First-principles data

crystal, space group, theory, Fermi-level DOS projected onto Ta 5d orbitals (per eV per Ta atom), Fermi-level DOS projected onto Nb 4d orbitals (per eV per Nb atom), Fermi-level DOS projected onto Mo 4d orbitals (per eV per Mo atom)
TaNb2Mo3, P4/mmm, r2SCAN, 0.36, 0.39, 0.54